DFT results

Q: What does MACE-MPA-0 (machine-learned potential) give for ordered Al0.5Ga0.5BiO4 (Immm, #71)?
A: The transverse sound velocity vt of the polycrystalline aggregate is 3.269 km s⁻¹ and the elastic-constant Debye temperature TD is 473.3 K.

Task: estimate the SevenNet-0 (machine-learned potential) result for a neutral oxygen vacancy (next to 2 Zr) in Ba3ScZr2O9 (P-3m1, #164) (30-atom cell, from the pure elements).
Answer: defect formation energy 0.6 eV